DFT results

compound, system, functional, remark, initial-state In 1s binding-energy shift (relative to its element's mean in the defect-free film) [eV], initial-state In 1s binding-energy shift (relative to the same atom without the defect) [eV]
amorphous In-Ga-Zn oxide (In:Ga:Zn = 3:1:1), "In atom (bonded to 5 O; 3.71 Å from the defect) at an O vacancy with one H 3.9 Å away (charge -1; as H on metal; the missing O was bonded to 2 In and 1 Zn; the metals nearest to the vacant site are Ga at 1.1 Å, Zn at 1.8 Å, Zn at 2.0 Å, In at 3.3 Å and Zn at 3.4 Å)", r²SCAN, "not checked against measurements; a learned potential made the glass; it may ionize in a larger cell; metals trap two of the electrons, and in HSE06 such forms are almost never as stable as charge +1; without the cell's charged background, about 0.2 eV higher per unit of positive charge; with the core hole its sign may differ", 0.31, 0.03
"In-Ga-Zn oxide (amorphous, 4:1:1 metal atomic ratio)", "In atom (bonded to 5 O; 3.33 Å from the defect) at an O vacancy (charge 0; the missing O was bonded to 2 In and 1 Ga; nearest metals Ga at 1.6 Å, In at 1.8 Å, In at 2.5 Å, In at 3.3 Å and In at 3.5 Å)", r²SCAN, not checked against measurements; a learned potential made the glass; with the core hole its sign may differ, -0.18, -0.07
In-Ga-O in the amorphous phase (In:Ga at. ratio 1:2), "In atom (with a share of the trapped electrons; neighbours O at 2.13, 2.16, 2.16 and 2.17 Å; nearest metal In at 3.06 Å; 2.77 Å from the defect) at interstitial H (charge -1; as a hydroxyl; nearest metals Ga at 2.4 Å, In at 2.8 Å, Ga at 2.9 Å, Ga at 3.1 Å and Ga at 3.4 Å)", r²SCAN, "not checked against measurements; a learned potential made the glass; metals trap two of the electrons, and in HSE06 such forms are almost never as stable as charge +1; without the cell's charged background, about 0.2 eV higher per unit of positive charge; with the core hole its sign may differ", 0.47, 0.34
In-Ga-O in the amorphous phase (In:Ga at. ratio 2:1), "In atom (bonded to 5 O; 3.49 Å from the defect) at an O vacancy holding one H (charge -1; as H on metal; the missing O was bonded to 2 In and 1 Ga; nearest metals Ga at 1.6 Å, In at 1.9 Å, In at 2.4 Å, In at 3.1 Å and Ga at 3.1 Å)", r²SCAN, "not checked against measurements; a learned potential made the glass; metals trap two of the electrons, and in HSE06 such forms are almost never as stable as charge +1; without the cell's charged background, about 0.2 eV higher per unit of positive charge; with the core hole its sign may differ", 0.04, -0.09